Calculated properties

(111) surface of germanium with every outermost atom terminated by a single hydrogen atom, etch step (*Ge)GeHCl2 + H2O(g) → *GeH + GeHCl2(OH)(g) (H2O breaking the last Ge-Ge back bond), cell area 1.25 nm²
functional: HSE06-D3(BJ)//r2SCAN+rVV10 with a ωB97M-V cluster correction
remark: r2SCAN+rVV10 missed its lab check on barriers
Ea (from the adsorbed state): 2.06 eV
ΔETS vs. isolated reactants: 1.83 eV
reverse barrier from the adsorbed products: 1.59 eV

MoCl4* + B* → MoCl3* + BCl* over Mo(321) at an B precoverage of 16.2 per nm², supercell area of 1.11 nm²
functional: optB88-vdW//rev-vdW-DF2
remark: the same calculation in rev-vdW-DF2 missed its lab check on clean surfaces' barriers; the search may have missed a lower arrangement of the layer; only an estimate, as no saddle converged
transition-state destabilization relative to the clean surface, both energies referenced to the gas (positive = less stable): 1.74 eV

amorphous HfO2 on an amorphous InGaZn4O7 substrate, Zn atom (bonded to 3 O at 1.95 to 2.00 Å; 2.2 Å from the defect's centre; 1.5 Å into the amorphous InGaZn4O7 from the interface) at an O vacancy with added 2 H (charge +4; 0.5 Å into the amorphous InGaZn4O7 from the interface) in a stack
functional: r2SCAN ΔSCF on HSE06 geometries
remark: atoms' shifts narrowly missed their lab check; one small model of the interface; includes a wider rearrangement of the stack; an unsure alignment; atoms move off their sites; the passivant doesn't stay bonded at the defect; the defect has rebonded away from its first site
Zn 2p core-level shift with respect to the mean binding energy in the interior of a-InGaZn4O7 without the defect: 0.77 eV

hafnium metal (Hf) (space group #194), Na diffusion via vacancies, substitutional on the Hf site, paired with V_Hf
functional: DFT (r2SCAN)
remark: not checked against measurements
migration energy for three-dimensional diffusion: 1.13 eV
peak energy of the highest impurity–vacancy exchange step, measured from the most strongly bound impurity–vacancy pair: 0.41 eV
solute–vacancy binding enthalpy at 0 K (positive when the pair is bound): 0.20 eV

Ru(dmpd)2 adsorbed on Ru(10-15) precovered with 1.2 dmpd per nm², 1.69 nm² cell, dmpd: 2,4-dimethylpentadienyl
functional: RPBE//rev-vdW-DF2
remark: the same calculation in rev-vdW-DF2 missed its lab check on clean surfaces; an adsorbed state may be short-lived
adsorption energy ΔE_ads (exothermic negative): 0.98 eV
adsorption energy relative to that on the clean surface (positive = destabilized): 2.26 eV

an adatom of Zr on free-standing monolayer h-BN
functional: rev-vdW-DF2
stable charge state at midgap Fermi level: 0.00 e

zirconium(IV) carbide (ZrC) (space group #225), platinum impurity atoms dissolved, chemical potentials bounded by the elemental phases or spontaneous vacancy formation, competing compounds not considered
functional: RPBE on r2SCAN geometries
remark: the same calculation in r2SCAN missed its lab check
Q (V_C mechanism, equilibrium, Zr-rich, from the most stable site): 2.92 eV
activation energy for C-vacancy-mediated diffusion at equilibrium under C-rich conditions, referenced to the most stable site: 3.99 eV

InGaZnO4 (space group P2/m), W on In's site next to interstitial O, with its cations ordered, on the In site with 6 O neighbours at a mean 2.19 Å, net spin 1 μB at charge +2 and 0 μB at charge +1, in a metastable form at charge +2
functional: DFT (r2SCAN)
remark: one charge is never the lowest (negative U); one charge would lose its carrier to a band; such energies were too low in their lab check
vertical emission energy for radiative electron capture at charge state +2: 0.66 eV
vertical hole photoionization energy of the defect in charge state +2: 1.13 eV

gaseous Al(OiPr)2, name: diisopropoxoaluminium
functional: G0W0@ωB97X-D3(BJ)//ωB97X-D3(BJ)
remark: not checked against measurements
negative of the energy of occupied level 1 relative to vacuum, counted from the highest, degenerate levels grouped: 8.2 eV
negative of the energy of occupied level 2 relative to vacuum, counted from the highest, degenerate levels grouped: 10.2 eV
negative of the energy of occupied level 3 relative to vacuum, counted from the highest, degenerate levels grouped: 10.7 eV
negative of the energy of occupied level 4 relative to vacuum, counted from the highest, degenerate levels grouped: 11.1 eV
negative of the energy of occupied level 5 relative to vacuum, counted from the highest, degenerate levels grouped: 12.8 eV
negative of the energy of occupied level 6 relative to vacuum, counted from the highest, degenerate levels grouped: 13.2 eV

amorphous indium gallium zinc oxide with an atomic ratio of In:Ga:Zn = 1:1:2, O atom (of those within 4 Å) whose 1s level changes most at an O vacancy (charge +2)
functional: r2SCAN with a full core hole
remark: such values missed their lab check; a learned potential made the glass; some sites aren't minima in HSE06; most sites include a lasting rearrangement of the glass
site-to-site scatter of the normalized first moment of the O K-edge absorption spectrum (1σ, 35 sites): 0.24 eV
spectral centroid Ec of the O K-edge absorption over 528–548 eV at 1 eV broadening, calibrated using the measured ZnO peak and averaged over the 3 sites with 1 Ga + 2 Zn coordination: 538.66 eV
spectral centroid Ec of the O K-edge absorption over 528–548 eV at 1 eV broadening, calibrated using the measured ZnO peak and averaged over the 5 sites with 1 Ga + 3 Zn coordination: 538.51 eV
spectral centroid Ec of the O K-edge absorption over 528–548 eV at 1 eV broadening, calibrated using the measured ZnO peak and averaged over the 3 sites with 2 In + 2 Zn coordination: 538.26 eV
E_centroid (O K-edge XAS, 528–548 eV, 1 eV broadening, calibrated to expt. ZnO peak, avg. of the 3 sites bonded to 1 In + 1 Ga + 1 Zn): 538.54 eV
E_centroid (O K-edge XAS, 528–548 eV, 1 eV broadening, calibrated to expt. ZnO peak, avg. of the 5 sites bonded to 1 In + 1 Ga + 2 Zn): 538.49 eV

reaction between CH3C(O)OOH and SiF3(Si(GeH3)3) forming CH3COOH and SiF3(OSi(GeH3)3) in aqueous solution, in pure water, 1 M undissociated molecules, continuum solvation only
functional: ωB97M-V/SMD//B3LYP-D4
remark: checked against only a few measurements
change in Gibbs energy on reaction at 25 °C: -502.7 kJ/mol
reaction energy (electronic, no ZPE or thermal corrections): -508.9 kJ/mol

Mg3CdTe4 (space group #215), Mg-site Ru (RuMg), ordered alloy, chemical potentials referenced to the elemental phases
functional: rev-vdW-DF2 with HSE06 band edges
remark: not checked against measurements
formation energy (EF = Eg/2): 4.53 eV
most stable charge state with the Fermi level at midgap: 1 e

rutile SnO2 (space group P42/mnm), In on Sn's site next to In on Sn's site, charge -1, spin 1/2, about Cs symmetry, nucleus: Sn with 6 O at 2.05 to 2.08 Å, 4.76 Å from the atom with the most spin, mean of 2 alike
functional: hybrid DFT (HSE06)
remark: the isotropic part lacks core polarization
smallest-magnitude ¹¹⁹Sn A-tensor principal component: 13.5 MHz
¹¹⁹Sn HFC tensor principal value (second largest in magnitude): 16.4 MHz
tin-119 hyperfine tensor eigenvalue with the largest absolute value: 16.4 MHz

reaction SiH3CH3* → CH3* + SiH3* on Si-terminated CoSi2(111) precovered with 1.3 iPr-amd per nm², 1.49 nm² cell, iPr-amd: N,N'-diisopropylacetamidinate
functional: rev-vdW-DF2
C-Si bond length in the transition state (breaking bond): 2.30 angstrom
absolute value of the transition-state imaginary frequency, frozen slab: 255 cm^-1
q_ads(TS), net Bader charge: -0.30 e
ZPE difference between transition state and initial state: -0.03 eV

wurtzite GaN (space group P63mc), interstitial Ta, net spin 1 μB at charge +4 and 0 μB at charge +3, in a metastable form at charge +4
functional: hybrid DFT (HSE06)
remark: the same atoms are lower as another defect; an unsure charge correction; such energies were too low in their lab check
vertical emission energy for radiative electron capture at charge state +4: 1.73 eV
vertical photoionization energy for electron emission from charge state +3: 3.19 eV
vertical hole photoionization energy of the defect in charge state +4: 1.48 eV

AlAs (F-43m) with Si replacing 3.12% of the As atoms (6.8×10²⁰ cm⁻³), neutral dopants arranged periodically, fixed undoped r2SCAN cell, without spin-orbit interaction
functional: TASK on r2SCAN geometries
remark: the same calculation in HSE06 missed its lab check; the mass is rough, as the band is strongly mixed
optical m* for p-type carriers: 0.559 m₀
intraband plasma frequency: 1.30 eV

Al(hfac)I2 adsorbed on Al/Cu-terminated θ-CuAl2(101), hfac: hexafluoroacetylacetonate
functional: rev-vdW-DF2
remark: some starts fell apart, so it may be short-lived
longest Al-O bond length in the adsorbate: 1.89 angstrom
longest O-C bond length in the adsorbate: 1.48 angstrom
longest C–C bond in the adsorbed species: 1.52 angstrom
longest C-F bond length in the adsorbate: 1.37 angstrom

alpha-Al2O3 (space group R-3c), C on O's site next to Si on Al's site, charge 0, spin 1/2, about C1 symmetry, nucleus: Si with 5 O at 1.79 to 1.99 Å and 1 C at 1.80 Å, part of the defect, 1.8 Å from the atom with the most spin
functional: hybrid DFT (HSE06)
remark: the isotropic part lacks core polarization
²⁹Si A-tensor principal component of least magnitude: 40.6 MHz
²⁹Si A-tensor principal component of second-largest magnitude: 46.0 MHz
largest-magnitude principal value of the ²⁹Si hyperfine tensor: 46.7 MHz

hydroxylated α-cristobalite SiO2(101) (single silanols, 4.9 OH/nm²), reaction O-As(NMe2)2* + H2O → O-As(NMe2)(OH)* + HNMe2 (co-reactant's ligand exchange; following O-H* + As(NMe2)3 → O-As(NMe2)2* + HNMe2; the grafted As is bonded to one O of the surface), cell area 1.63 nm²
functional: transition-state theory on RPBE//r2SCAN+rVV10
remark: r2SCAN+rVV10 missed its lab check on barriers
log10 reaction rate (s⁻¹ per free site, from the gas, 1 Torr, 100 °C): -11.9
log10 reaction rate (s⁻¹ per free site, from the gas, 1 Torr, 200 °C): -9.0
log10 reaction rate (s⁻¹ per free site, from the gas, 1 Torr, 300 °C): -7.1
log10 reaction rate (s⁻¹ per free site, from the gas, 1 Torr, 400 °C): -5.7
log10(k/s⁻¹) from the adsorbed state at 100 °C: -5.2
log10(k/s⁻¹) from the adsorbed state at 200 °C: -1.5

adsorbate-free Al (111) facet, Ru atom (bonded to 4 O) of intact adsorbed RuO4, θ = 0.91 nm⁻²
functional: RPBE ΔSCF on r2SCAN+rVV10 geometries
remark: its lab check passed, but had no case like this; its calibration, in a metal, may not carry over; at best metastable, as a reacted form is lower; less sure for a transition metal in a compound
EB(Ru 3d5/2) (EF = 0, calibrated to one experimental line): 281.83 eV

Hf0.5Zr0.5O2-on-SiO2 dielectric stack on the (001) surface of silicon, O atom (bonded to 1 H at 0.97 Å, 1 Si at 1.69 Å and 1 Zr at 2.21 Å; bonded to the added H; 0.6 Å into the amorphous SiO2 from the SiO2/Hf0.5Zr0.5O2 interface nearest the channel's lower face) at interstitial H (charge +1; 1.2 Å into the amorphous SiO2 from the SiO2/Hf0.5Zr0.5O2 interface nearest the channel's lower face) in a stack
functional: PBEsol ΔSCF on HSE06 geometries
remark: atoms' shifts narrowly missed their lab check; one small model of the interface; a final state kept from drawing electrons into an empty level
O 1s binding energy shift with respect to the average peak position within the amorphous SiO2 on top of the channel without the defect: 1.67 eV
initial-state (ground-state) contribution to the O 1s CLS vs. the mean line in defect-free amorphous SiO2 on the upper face of the channel: 1.65 eV
final-state ΔEB of O 1s relative to the mean line in amorphous SiO2 on the channel's upper surface without the defect: 0.02 eV

zinc-blende gallium monoarsenide, pair made of a Ga antisite on the As site and a vacancy on the As sublattice (GaAs–VAs), μ_tot(q = 0) = 1 μB, μ_tot(q = -1) = 0 μB, q = -1 in a metastable atomic configuration
functional: DD-r2SCAN
remark: from an extrapolated curve; such barriers missed their lab check, and real ones can be far lower
height of the crossing point above the initial-state minimum in the configuration coordinate diagram, hole capture at q = -1: 0.22 eV

the reaction HCHO* → CH2* + O* on Rh(111) precovered with 1.9 (MeCp) per nm², 1.57 nm² cell
functional: harmonic transition-state theory on rev-vdW-DF2
remark: this method missed its lab check on clean surfaces' barriers
log10 kf(200 °C) in s⁻¹: 2.6
log10 kf(300 °C) in s⁻¹: 4.5
log10 kf(400 °C) in s⁻¹: 5.8
log10 of the reverse rate constant in s⁻¹ at 300 °C, per site at unit coverages: 1.0

a free-standing (010) film of 6 cation layers cut from polar orthorhombic (Pca21) HfO2, polar axis c, with 2 × (O replaced by NH) on each face per 26 Å² cell
functional: r2SCAN on r2SCAN+rVV10 geometries
remark: not checked against measurements; the bare film is only metastable
reaction energy relative to the bare film per O replaced by NH, with NH3 consumed and H2O released (negative if favorable): 0.922 eV

Re segregant at the Σ11 (113)[1-10] STGB in fcc Cu, solute concentration at the boundary of 1 atom/0.85 nm²
functional: DFT (r2SCAN)
remark: not checked against measurements
E_seg^FS (substitutional site in bulk Cu → as-cleaved surface site, negative = bound): 1.07 eV

hydroxylated anatase TiO2(001), with 4.7 terminal OH per nm², surface Ti atom (bonded to 5 O, and to O of the adsorbate; 1.6 Å below the adsorbate-free surface's top heavy atom) beside intact adsorbed O3, coverage 0.78 per nm²
functional: r2SCAN on r2SCAN+rVV10 geometries
remark: the real surface's full reconstruction is left out
net Bader charge of the titanium atom in the ground state: 2.31 e
QTAIM charge of Ti in the presence of the core hole, including the hole's charge: 2.11 e

In-Ga-O in the amorphous phase (In:Ga at. ratio 2:1), O atom (bonded to 4 In; to 4 In and 1 Ga without the defect; 3.95 Å from the defect) at interstitial H (charge -1; as a hydroxyl; nearest metals In at 2.4 Å, In at 2.5 Å, In at 2.5 Å, In at 2.6 Å and Ga at 3.0 Å)
functional: HSE06 on r2SCAN geometries
remark: such values missed their lab check; a learned potential made the glass; metals trap two of the electrons, and in HSE06 such forms are almost never as stable as charge +1; includes a lasting rearrangement of the glass; the sign means little, as η is near 1
¹⁷O NMR quadrupolar coupling parameter C_Q: -1.41 MHz

gas-phase ion-pair formation e⁻ + NbF5·C4H8O → NbF5⁻ + C4H8O⁺ + e⁻, thf: tetrahydrofuran
functional: ωB97M-V//ωB97X-D3(BJ)
remark: not checked against measurements
reaction threshold energy from thermochemistry at 0 K: 8.46 eV

Re on Ti's site in amorphous Ti35Al15N50, mean over sites
functional: RPBE on r2SCAN geometries
remark: not checked against measurements; a learned potential made the glass
substitution energy relative to bulk Re and bulk Ti: 3.21 eV

AlH(CH3)2 adsorbed on the CO-precovered Al-terminated RuAl(100) surface (11.2 CO/nm²), supercell area of 1.07 nm²
functional: rev-vdW-DF2
remark: this method missed its lab check on clean surfaces; an adsorbed state may be short-lived
adsorption energy ΔE_ads (exothermic negative): -0.29 eV

potassium interstitial in amorphous Ru46W28N26, starting positions at the largest voids, after relaxation, mean over sites
functional: DFT (r2SCAN)
remark: a learned potential made the glass
K Bader charge in the transition state for the lowest-barrier migration hop: 0.66 e
volume assigned to potassium by Bader partitioning at the transition state of the lowest-activation-energy hop: 13.8 Å³
magnetic moment of K at the easiest hop's saddle: 0 Bohr magnetons
nearest-neighbor distance of K at the saddle point of the lowest-barrier hop: 2.35 angstrom

wurtzite AlN (space group P63mc), W on Al's site, charge +2, 1 unpaired electron, no free-carrier scattering, 1e20 defects/cm³, averaged over directions
functional: r2SCAN + T-matrix and Boltzmann transport
remark: this method missed its lab check on dopants that give free carriers; the defect's scattering is probably a little low; leaves out scattering by the defect's spin or reorientation; the force constants are rough
phonon heat conductivity at a temperature of 200 K: 111 W/(m·K)
phonon heat conductivity at a temperature of 400 K: 77.8 W/(m·K)
phonon heat conductivity at a temperature of 600 K: 60.3 W/(m·K)